Simulation summary

We ran optB86b-vdW on monolayer PtSe2 on a polar monolayer of CuBiP2Se6 (√3×√3 on 1×1 cells, rotated by 30°, the polar layer strained to fit, the polar layer's dipole towards PtSe2, which lies on its side with the Cu) (remark: not checked against measurements) and found that its electrostatic potential difference (top vacuum minus bottom vacuum) is 0.102 V.

We ran HSE06 on r2SCAN+rVV10 geometries on In2SSe2 monolayer, α-In2Se3 structure, sulfur-indium-selenium-indium-selenium from the bottom (reversed state with the fourfold cation uppermost, in-plane lattice held at the polar value, polar state having the fourfold cation beneath) (remark: not checked against measurements) and found that its electrostatic potential difference (top vacuum minus bottom vacuum) is 1.620 V.

When a heterostructure of monolayer ZrS2 on polar monolayer CuInP2Se6 (√3×√3 on 1×1, 30° twist, polar layer lattice-matched by strain, its polarization P directed away from ZrS2, contact at its Cu-free surface) is calculated with HSE06-D3(BJ) on r2SCAN+rVV10 geometries (remark: not checked against measurements), the electrostatic potential difference (top vacuum minus bottom vacuum) is -0.415 V.